Simulation summary

Nb4Se3 in R-3m | PBE | E_form: -0.23 eV/atom
Ta3Nb3Si2 in No. 155 | PBEsol | E_form: -0.36 eV/atom